First-principles data

| Crystal | Space group | Functional | Result |
|---|---|---|---|
| C9H18S2Te | P2_1 | r2SCAN+rVV10 | mean Bader effective charge QB of C -0.10 e; mean Bader effective charge QB of H 0.03 e; mean Bader effective charge QB of Te 0.40 e; mean Bader effective charge QB of S -0.06 e |
| Ag(C6H4N2)2(NO3) | C2 | r2SCAN+rVV10 | mean Bader effective charge QB of Ag 0.68 e; mean Bader effective charge QB of C 0.35 e; mean Bader effective charge QB of O -0.58 e; mean Bader effective charge QB of N -0.85 e; mean Bader effective charge QB of H 0.14 e |
| Zr2SnN | P6_3/mmc | DFT-r2SCAN | mean Bader effective charge QB of Zr 1.50 e; mean Bader effective charge QB of Sn -1.02 e; mean Bader effective charge QB of N -1.97 e |
| LaGaV2O8 | P-3m1 | DFT-r2SCAN | mean Bader effective charge QB of La 2.27 e; mean Bader effective charge QB of Ga 2.10 e; mean Bader effective charge QB of V 2.27 e; mean Bader effective charge QB of O -1.11 e |
| Ti3Pt4Cu | Pmma | DFT-r2SCAN | mean Bader effective charge QB of Ti 1.48 e; mean Bader effective charge QB of Pt -1.15 e; mean Bader effective charge QB of Cu 0.17 e |
| KTl4Cl5 | Immm | r2SCAN+rVV10 | mean Bader effective charge QB of K 0.85 e; mean Bader effective charge QB of Tl 0.72 e; mean Bader effective charge QB of Cl -0.75 e |
| WMo | Cm | DFT-r2SCAN | mean Bader effective charge QB of W -0.08 e; mean Bader effective charge QB of Mo 0.08 e |
| K2UCl6 | P-1 | r2SCAN+U | mean Bader effective charge QB of K 0.88 e; mean Bader effective charge QB of U 2.44 e; mean Bader effective charge QB of Cl -0.70 e |